DFT results

Sc3IrGa5 (P31m), neutral vacant Ga site (9-fold site), 27-atom supercell, elemental reference states / PET-OMat-S (machine-learned potential) / formation energy 1.6 eV
Cs4SSe (R-3m), neutral Se-on-S antisite, 24-atom cell, from the pure elements / PBEsol / formation energy -0.1 eV
Sr3Ga3N5 (P-1), neutral vacant N site (site 2 of 5), 44-atom supercell, elemental reference states / r2SCAN / formation energy 2.6 eV
AgZn5 (P-62m), neutral Zn-on-Ag antisite, in the zinc-rich limit, using a cell of 36 atoms / HSE06 (remark: doubtful: it includes the strain energy of another functional's geometry) / formation energy 0.1 eV
Ni2CuIn (I-4m2), neutral Ni vacancy (site 2 of 2), 32-atom cell, from the pure elements / OFR2 (remark: doubtful: it includes the strain energy of another functional's geometry) / formation energy 0.5 eV
Zr6PdTe2 (P31m), neutral Pd-on-Zr antisite (12-fold site), 27-atom cell, from the pure elements / OFR2 (remark: doubtful: it includes the strain energy of another functional's geometry) / formation energy 0.5 eV
Zr2Ti2Se5Te3 (P1), neutral Zr vacancy (next to 4 Se and 2 Te), 36-atom cell, from the pure elements / r2SCAN+D3(BJ) (remark: doubtful: it includes the strain energy of another functional's geometry) / formation energy 5.6 eV
Y8PSe4S3 (R-3m), neutral vacant Y site (next to 3 S and 3 Se), 32-atom supercell, elemental reference states / HSE06 (remark: doubtful: it includes the strain energy of another functional's geometry) / formation energy 1.0 eV
SnSi5C2Ge4 (P3m1), neutral vacant Ge site (site 3 of 4), 36-atom supercell, elemental reference states / BLYP (remark: doubtful: it includes the strain energy of another functional's geometry) / formation energy 0.7 eV
CdGa2O4 (P-42m), neutral H interstitial defect, 28-atom supercell, elemental reference states / WC (remark: doubtful: it includes the strain energy of another functional's geometry) / formation energy -0.1 eV
Ti4TaRu3Cu2 (Cm), neutral Cu-on-Ru antisite (site 1 of 3), 30-atom cell, from the pure elements / PET-OMat-S (machine-learned potential) / formation energy 1.0 eV
Ru2Rh3CoAl6 (I4/mmm), neutral Rh vacancy (8-fold site), 24-atom cell, from the pure elements / PBEsol / formation energy 2.7 eV
Mg3Ni4P4 (C2/m), neutral Ni-on-Mg antisite (6-fold site), 33-atom cell, from the pure elements / SOGGA (remark: doubtful: it includes the strain energy of another functional's geometry) / formation energy 1.1 eV
Cd5ZnS4Se2 (P3m1), neutral Zn-on-Se antisite (site 1 of 2), 36-atom supercell, elemental reference states / vdW-DF3-opt2 (remark: doubtful: it includes the strain energy of another functional's geometry) / formation energy 3.0 eV
In6P5Sb (P3m1), neutral vacant P site (site 3 of 5), 36-atom supercell, elemental reference states / SevenNet-l3i5 (machine-learned potential) / formation energy 2.0 eV
NbMoO4 (I-4m2), neutral vacant O site (next to 2 Mo and 1 Nb), 30-atom supercell, elemental reference states / r2SCAN+rVV10 / formation energy 5.5 eV